First-principles data

Task: estimate the harmonic phonons (r2SCAN+U, with PBEsol+U's Born charges) result for Ca$_2$AgNi$_2$V$_2$O$_8$(AsO$_4$) (No. 14).
Answer: lowest ω$_{opt}$(Γ) (r2SCAN+U, < 0 if imaginary) 36 cm^-1, r2SCAN+U maximum zone-center phonon frequency without the nonanalytic correction 899 cm^-1, lowest phonon frequency at cell-doubling wave vectors (r2SCAN+U, negative if imaginary) 30 cm^-1, largest imaginary phonon frequency (r2SCAN+U, reported as negative, 0 if none) 0 cm^-1, phonon ω$_{max}$ (r2SCAN+U) 916 cm^-1 and average phonon frequency (r2SCAN+U) 366 cm^-1

Task: estimate the DFT-r2SCAN result for Mg$_4$ZrN$_3$ (magnesium zirconium nitride) (No. 166).
Answer: magnetization M 0.00 μ_B/atom